## cubic ordered Sr0.25Ca0.75O (space group #221), Sc-for-Sr substitution, 1 in 4
HSE06 results
theoretical largest gap near EF: 4.904 eV
theoretical energy gap between occupied and unoccupied states: 0.000 eV

## orthorhombic UPO4Cl (space group #63)
r2SCAN results
average volume per atom: 15.6 Å3/atom

## AgCuZn2 (space group I-4m2), (100) surface, 9.3 Å film
r2SCAN+SOC results
work function Φ: 4.30 eV

## tetragonal Co3PtNi2 (space group #141), (001) surface, 5.3 Å film
LDA+SOC results
remark: doubtful
total magnetic moment per atom: 1.19 Bohr magnetons per atom

## hexagonal ScZrIn (space group #194), (10-10) surface, 13.0 Å film
rev-vdW-DF2 results
remark: doubtful: it includes the strain energy of another functional's geometry
surface energy σ: 1.54 J/m^2

## hexagonal CaLa2Ag6 (space group #191)
PBEsol results
remark: without LO-TO splitting
maximum zone-center phonon frequency (no LO-TO splitting): 168 cm^-1

## orthorhombic WP2, Mg-for-W substitution, 1 in 12
r2SCAN results
substitution energy E_sub: 1.59 eV

## tetragonal K2UO4 (space group #139), neutral U-site vacancy, 35-atom cell
PBEsol results
average outward movement of the atoms coordinating the defect site: 0.290 angstrom
largest displacement of a host atom: 0.334 angstrom

## MgPt2Si2 (space group C2/m), (010) surface, 6.8 Å film
WC results
work function Φ: 4.71 eV

## Pd3Ni3Ge2Si (space group P-62m), (10-10) surface, 5.4 Å film
r2SCAN results
surface energy σ: 1.57 J/m^2

## hexagonal Ti4GaGeN2 (space group #187), Pb-for-Ga substitution, 1 in 4
r2SCAN results
remark: doubtful
substitution energy E_sub: 1.27 eV

## Ta2Rh2In, (001) thin film, about 8 Å thick (on the ordered crystal's own axes), with Nb for the outermost Ta
PBEsol+SOC results
N(E) within ~0.2 eV of EF: 1.067 states/eV per atom

## monoclinic KYSiS4 (space group #4)
HSE06 results
theoretical Eg: 3.93 eV

## monoclinic BaAg3Sb2 (space group #12), (110) surface, 13.2 Å film
r2SCAN results
work function Φ: 3.45 eV

## monoclinic TaTi2Si3 (space group #10)
r2SCAN results
lattice parameter along the a axis: 2.850 angstrom
b lattice parameter: 3.764 angstrom
c: 8.392 angstrom

## tetragonal Ti4MoC4 (space group #87)
AM05 results
N(E) within ~0.4 eV of EF: 0.458 states/eV per atom